First-principles data

We ran r²SCAN on N-on-O substitutional defect near the amorphous Al₂O₃/amorphous InGa₃Zn₂O₈ heterointerface (6.3 Å into the amorphous InGa3Zn2O8 from interface 1, at a site bonded to 1 Ga + 2 In + 1 Zn, Fermi level at the VBM of amorphous InGa3Zn2O8, against N2 molecules and O2 molecules) (remark: one site in one model; includes a wider rearrangement of the stack; not converged with the cell's size; an unsure charge correction; not checked against measurements) and found that its formation energy, charge state +5 is -2.39 eV and its formation energy, charge state +3 is 0.23 eV. When the bond-breaking step CH₂NH* → CH₂* + NH* on η2-CuAl(001) (b < c < a) terminated in Al/Cu is calculated with optB88-vdW//rev-vdW-DF2 (remark: not checked against measurements), the reaction energy with each species adsorbed separately is -0.02 eV. We ran r²SCAN on a substitutional Ge impurity at the Cd site in zinc-blende cadmium telluride (charge +2, atom: Te with 1 Ge at 2.66 Å and 3 Cd at 2.98 Å, 2.7 Å from the defect) and found that its ground-state partial charge on tellurium from Bader analysis is -0.45 e and its Δq_Bader(Te) relative to the pristine bulk is 0.15 e. When the reaction Cu(dmap)2* → Cu(dmap)* + dmap* on Al-terminated θ-CuAl2(001) precovered with 2.7 CH3CH(CH2)CH3 per nm² (1.83 nm² cell, dmap: 1-dimethylamino-2-propoxide) is calculated with r2SCAN+rVV10//rev-vdW-DF2 (remark: the same calculation in rev-vdW-DF2 missed its lab check on clean surfaces' barriers; the surface itself rearranges; the layer rearranges into a higher form than its reference, and a lower one may exist; the search may have missed a lower arrangement of the layer; it binds differently on the clean surface; the clean surface's value is doubtful), the transition-state energy relative to that on the clean surface, both referenced to the gas phase is 0.21 eV. When rocksalt-structured AlN with 12.5% of its cation sites taken by Zn and 12.5% by Ge (fully relaxed Al₃₆Zn₆Ge₆N₄₈ supercell, one special quasi-random structure) is calculated with LDA (remark: the same calculation in r2SCAN+rVV10 missed its lab check), the energy relative to the wurtzite phase is 346.9 meV per formula unit. We ran r2SCAN with HSE06 band edges on interstitial Ni in rhombohedral barium titanate (remark: a lower state may be missing) and found that its zero-phonon energy for hole capture at a centre of charge +1 is 2.84 eV, its reorganisation energy λ for hole capture by a centre of charge +1 is 1.29 eV, its mean energy of the phonons coupled to hole capture by a centre of charge +1 is 60 meV, its lower bound on the HR factor for hole capture at charge +1 is 21.6, its ΔE_b (classical, nonradiative hole capture, q = +1) is 0.47 eV and its spectral width of the emission at T = 300 K (h⁺ capture, initial q = +1) is 0.72 eV. When a surface N atom (bonded to 3 Al, and to Hf of the adsorbate; 0.1 Å above the adsorbate-free surface's top heavy atom) beside intact adsorbed Hf(NEtMe)4 on clean AlN(10-10) (surface concentration Γ = 0.59 nm⁻²) is calculated with r2SCAN on r2SCAN+rVV10 geometries (remark: partly dissociated, with a bond stretched by over 18%; at best metastable, as a reacted form is lower), the initial-state Bader charge of N (no core hole) is -2.25 e and the N Bader charge (core-hole state, incl. hole charge) is -1.70 e. We ran r²SCAN on an In atom (with a share of the trapped electrons; neighbours O at 2.10, 2.16, 2.16 and 2.58 Å; nearest metal In at 2.75 Å; 3.05 Å from the defect) at interstitial H (charge -1; as a hydroxyl; nearest metals In at 2.6 Å, In at 2.7 Å, In at 2.7 Å, In at 2.9 Å and In at 2.9 Å) in In₂O₃ in the amorphous phase (remark: not checked against measurements; a learned potential made the glass; metals trap two of the electrons, and in HSE06 such forms are almost never as stable as charge +1; includes a lasting rearrangement of the glass; without the cell's charged background, about 0.2 eV higher per unit of positive charge; with the core hole its sign may differ) and found that its In 1s binding energy shift without final-state effects, relative to the In average in the defect-free film is 0.20 eV and its change in the atom's initial-state In 1s binding energy on introducing the defect is 0.18 eV. We ran rev-vdW-DF2 on I* on Cl-precovered, Ni/Si-terminated NiSi(111) (6.9 Cl/nm²) (lateral cell area: 1.16 nm²) and found that its minimum adsorbate–surface I–Si distance is 2.62 Å and its minimum adsorbate–surface I–Ni distance is 2.63 Å. We ran PBEsol on rescaled r2SCAN geometries on a free-standing (010) slab, 1.24 nm thick, of titanium disilicide (Fddd) (at 300 K with current in the [100] direction, ordered fluorine adatoms on the upper surface at 4.9 per nm², 18 atomic planes, both surfaces ending in silicon and cut 0.72 Å above the nearest underlying titanium plane, axes a, b, c in order of increasing length) (remark: not checked against measurements) and found that its G_ball/W (ΔE_F = -0.2 eV) is 8.15 G₀/nm, its G_ball/W (ΔE_F = -0.1 eV) is 7.91 G₀/nm, its G_ball/W (ΔE_F = +0.1 eV) is 6.20 G₀/nm and its G_ball/W (ΔE_F = +0.2 eV) is 5.61 G₀/nm. We ran HSE06+D3(BJ)//r2SCAN+rVV10 on a 2-atom Ti cluster adsorbed on H-passivated Si(100)-2×1, one H bonded to every dimer atom (minimum-energy geometry found, adsorbate–surface reaction allowed) (remark: the same calculation in r2SCAN+rVV10 missed its lab check; an atom lies within the surface; it reacts with the surface, and a lower structure may well be missing) and found that its E_b = [n E_adatom/slab − E_cluster/slab − (n − 1) E_slab]/n is 0.36 eV. We ran r2SCAN+rVV10 on the reaction Si-O + CH3OH → Si-OCH3 + H-O of one molecule with one Si-O bond in B- and P-doped silica glass with B:P:Si = 3:2:14 (simulated as Si₂₈B₆P₄O₇₅) (a single typical 1.6 Å bond between the attacked Si (bound to 4 O) and the leaving O (bound to 2 Si, bond angle 138°)) (remark: the glass is a bond-switching model; a higher saddle may lie on the way) and found that its ΔZPE‡ relative to the separated gas molecule and glass host is -0.01 eV. We ran r2SCAN+rVV10 on the band of the N-H stretch of hydrogen-bonded NH bonded to two Si (one mode per cell) at the reacting site after the step N-H* + Si(nPr)(OMe)3 → N-Si(nPr)(OMe)2* + MeOH on β-Si3N4(0001) with 6.0 NH2 and 6.0 NH per nm² (1.5 nm² cell) (remark: the product may have lower forms) and found that its avg. bond length (stretching bonds) is 1.028 Å, its bond-projected interatomic force constant in Cartesian coordinates is 35.4 eV/Å² and its H-bond length d(H···N) is 1.97 Å. We ran r2SCAN+rVV10 on a free-standing (110) film of 8 cation layers cut from polar orthorhombic (Pca21) HfO2 (polar axis c, with 1 × (O added as a peroxide) on each face per 36 Å² cell) (remark: not checked against measurements) and found that its mean interplanar spacing of cation planes 1 and 2 over both film surfaces, indexed from each surface inwards is 1.435 Å, its mean interplanar spacing of cation planes 2 and 3 over both film surfaces, indexed from each surface inwards is 2.114 Å, its mean interplanar spacing of cation planes 3 and 4 over both film surfaces, indexed from each surface inwards is 1.548 Å and its mean interplanar spacing of cation planes 4 and 5 over both film surfaces, indexed from each surface inwards is 2.060 Å. When a substitutional Al impurity at the B site paired with a substitutional O impurity at the N site in hexagonal boron nitride (at the measured lattice, charge 0, spin 1/2, about Cs symmetry, nucleus: Al with 3 N at 1.78 to 2.26 Å and 1 O at 1.88 Å, part of the defect, 2.34 Å from the atom with the most spin) is calculated with PBEsol on HSE06 geometries, the ²⁷Al C_Q is 17.6 MHz and the integrated spin magnetization in the atom's Voronoi volume is 0.247 electrons. We ran r2SCAN on HSE06 geometries on a substitutional P impurity at the C site paired with a substitutional Ti impurity at the Si site in 4H-silicon carbide (4H polytype, charge 0, spin 1/2, on the quasi-cubic site of C and the quasi-cubic site of Si, about Cs symmetry, nucleus: Si with 3 C at 1.86 to 1.87 Å and 1 P at 2.15 Å, 3.76 Å from the atom with the most spin, mean of 2 alike) (remark: not fully relaxed; the isotropic part lacks core polarization) and found that its isotropic part of the ²⁹Si hyperfine tensor is -25.1 MHz and its ²⁹Si anisotropic hyperfine parameter b (with A∥ = a + 2b) is -1.62 MHz. When a substitutional Re impurity at the Zr site in HZO (P-1) (chemically ordered alloy, elemental reservoirs (Δμ_i = 0 for all species)) is calculated with r2SCAN with HSE06 band edges (remark: not checked against measurements), the E_form (E_F at midgap) is 7.40 eV and the energetically most favorable charge state, Fermi level halfway between VBM and CBM is 1 e. We ran PBEsol on HSE06 geometries on O on As's site next to interstitial H in zinc-blende GaAs (F-43m) (charge +1, spin 1/2, about Cs symmetry, nucleus: As with 4 Ga at 2.45 Å, 6.09 Å from the atom with the most spin, mean of 2 alike) (remark: this charge is never the stable one) and found that its integrated spin magnetization in the atom's Voronoi volume is 0.018 electrons. When the Zr–O bond-breaking reaction with two HF in aqueous etching of ZrO₂, modeled by the Zr(OH)₃-OZr(OH)₃ cluster (explicit solvation by 3 extra waters, 1 molar etchant in preassociated form, bond from metal to entering group formed first) is calculated with r2SCAN-D4/SMD//B3LYP-D4 (remark: this method missed its lab check; the vibrations don't confirm a saddle; includes the metal's uptake of water; the metal may hold too few waters; forms with a further bridge, which can be much lower, were left out), the Gibbs free energy of the second transition state (H transfer) relative to the separated reactants at 25 °C is -105.1 kJ mol⁻¹. We ran HSE06 on r2SCAN geometries on an O atom (bonded to 1 In, 2 Ga and 1 Zn; 2.71 Å from the defect) at an O vacancy holding one H (charge -1; as H on metal; the missing O was bonded to 1 In and 2 Ga; nearest metals Ga at 1.7 Å, In at 1.8 Å, Ga at 2.1 Å, Ga at 3.0 Å and Ga at 3.5 Å) in a-InGaZnO (In:Ga:Zn = 2:3:1) (remark: such values missed their lab check; a learned potential made the glass; the structure isn't a minimum in HSE06; metals trap two of the electrons, and in HSE06 such forms are almost never as stable as charge +1; includes a lasting rearrangement of the glass) and found that its C_Q (e²qQ/h) of ¹⁷O is 3.06 MHz. When an In atom (neighbours O at 2.06, 2.09, 2.09, 2.09 and 2.28 Å; nearest metal In at 3.25 Å; 2.26 Å from the defect) at an O vacancy (charge +2; the missing O was bonded to 3 In and 1 Zn; nearest metals In at 2.3 Å, In at 2.3 Å, In at 2.6 Å, Zn at 2.7 Å and In at 3.3 Å) in In-Zn-O in the amorphous phase (In:Zn at. ratio 2:1) is calculated with LAK ΔSCF on r2SCAN geometries (remark: not checked against measurements; a learned potential made the glass; includes a lasting rearrangement of the glass; without the cell's charged background, about 0.2 eV higher per unit of positive charge), the indium 3d core-level binding energy minus its mean value in the film without defects is 0.05 eV. We ran rev-vdW-DF2//r2SCAN+rVV10 on the reaction ZrH4* → Zr vacancy + ZrH4(g) at a top Zr atom (originally bonded to 6 F) on β-ZrF₄(-111) surface (A = 1.80 nm² per surface cell) (remark: not checked against measurements) and found that its E_des of the etch product is 4.08 eV. When the reaction Ni(EtCp)2(g) + 5 H2(g) → Ni(s) + 7 C2H4(g) is calculated with r2SCAN+rVV10//rev-vdW-DF2 (remark: this method missed its lab check, putting depositions too far uphill), the reaction energy without zero-point or thermal corrections is 1.69 eV, the free energy change of the reaction at 200 °C, 1 bar of each gas is 0.62 eV, the free energy change of the reaction at 300 °C, 1 bar of each gas is 0.29 eV and the free energy change of the reaction at 400 °C, 1 bar of each gas is -0.01 eV. When elimination of neutral PH₃ from gaseous Cr(CO)₅(PH₃)⁻ (a loosely bound anionic complex) to form Cr(CO)₅⁻ is calculated with ωB97M-V//ωB97X-D3(BJ) (remark: not checked against measurements; the double hybrid and the other functionals disagree), the energy of dissociation at 0 K is 0.13 eV. When the reactant complex of the gas-phase oxidative addition RhCp + SiHCl3 → RhH(SiCl3)Cp (multiplicity = 3) is calculated with PW6B95-D3(BJ)//ωB97X-D3(BJ) (remark: not checked against measurements), the 298 K enthalpy referenced to the isolated reactants is -70.1 kJ mol⁻¹. When the reaction Ir(C2H4)2(acac)* → Ir(C2H4)(acac)* + C2H4* on Ir(111) precovered with 15.5 Zn per nm² (1.61 nm² cell, acac: acetylacetonate) is calculated with RPBE//rev-vdW-DF2 (remark: the reactant is unbound in this method, so this means little), the barrier height from the adsorbed reactant to the transition state is 1.46 eV. We ran rev-vdW-DF2 on O-precovered Ru(0001) (9.8 O per nm²) with adsorbed CH₃CHI (lateral cell area: 1.02 nm²) (remark: this method missed its lab check on clean surfaces) and found that its formation energy referenced to gas-phase CH₄, HI and H₂ is 0.74 eV and its ΔΔE_ads vs. clean surface (positive = weaker binding) is -1.14 eV. We ran HISS on the oxygen vacancy with an added hydrogen atom near the interface of monoclinic HfO₂(001) deposited on amorphous SiO₂ (1.5 Å inside the m-HfO₂ layer, measured from interface 1) (remark: one site in one model; shallow levels aren't counted; the passivant doesn't stay bonded at the defect; the defect moves or rebonds away from this site; includes a wider rearrangement of the stack; its depth differs with its charge) and found that its stable charge state with the Fermi level at the VBM of monoclinic HfO₂ is 3 e and its lowest-energy charge state with E_F at the CBM of monoclinic HfO₂ is -1 e. We ran RPBE on r2SCAN geometries on K migration by the vacancy mechanism in MoC (P-6m2) (on Mo's site, paired with a vacancy of Mo, rich limits set by the pure elements or spontaneous vacancies, ignoring other compounds) (remark: the same calculation in r2SCAN missed its lab check; diffusion in real samples may be far faster) and found that its Mo-rich activation energy for diffusion via equilibrium vacancies is 6.89 eV and its C-rich activation energy for diffusion via equilibrium vacancies is 6.53 eV. We ran HISS on Si_C near the 4H-SiC(1-100)/SiO₂ interface (on the 4H-SiC side, 0.7 Å from interface 1, site with 4 Si nearest neighbors) (remark: one site in one model; one charge is only metastable; includes a wider rearrangement of the stack; the same calculation in HSE06 missed its lab check) and found that its ε(+4/+3) − E_VBM, 4H-SiC is -0.17 eV and its ε(+3/+2) − E_VBM, 4H-SiC is -0.08 eV. When the band of the Si-O stretch of OH bonded to Si (2 modes per cell) at the reacting site after the step Hf-O-H* + InMe3 → Hf-O-InMe2* + CH4 (earlier: HfCl4 binds at O-H and loses Cl as HCl, then H2O replaces the grafted group's Cl with OH, releasing HCl (three times)) on hydroxylated (101) face of α-cristobalite SiO₂ with 4.9 OH nm⁻² present as single silanols (A_cell = 1.6 nm²) is calculated with GGA-PBEsol (remark: not checked against measurements; noisy force constants; the product may have lower forms; rough, from few k-points), the absolute IR intensity A per cell (E ∥ surface, both directions summed) is 200 km/mol. We ran PBEsol + Landauer transport on Al at the Σ5 symmetric tilt GB in bcc W with boundary plane (310) and tilt axis [001] (occupying W lattice sites, 1.26 solutes per nm²) (remark: the same calculation in r2SCAN missed its lab check on pure metals' clean boundaries; may not be converged) and found that its added area-specific resistance vs. the undoped boundary is 0.15 fΩ m², its RA is 1.18 fΩ m², its electron reflection coefficient R (mean) is 52.8 % and its G/A (Landauer) is 0.4487 ×10¹⁵ S/m².